CaIn2SnBi2 (Pmc21), (110) surface, 4.2 Å film; DFT-PBEsol; electron work function 3.88 eV
Ba2Au2Sn (Immm), (100) surface, 9.5 Å film; BEEF-vdW; electron work function 2.99 eV
(010) Au6Ag2Ge surface (Cmmm), 21.1 Å thick; HISS; electron work function 4.88 eV
Y4Ru3Ni (I4/mmm), (100) surface, 11.9 Å film; HISS; electron work function 3.46 eV
BaSr2FeO5, (010) film, about 12 Å thick (on the ordered crystal's own axes), with Se for the outermost O; vdW-DF-cx (remark: doubtful); electron work function 3.69 eV
(110) MgY2Sc surface (P4/mmm), 7.4 Å thick; DFT-r2SCAN; electron work function 3.14 eV
(100) CaRuSn surface (P4/nmm), 13.5 Å thick; DFT (LDA); electron work function 3.83 eV
Y3Sb2Te, (10-10) film, about 11 Å thick ({211} on the underlying cubic axes); rev-vdW-DF2; electron work function 3.99 eV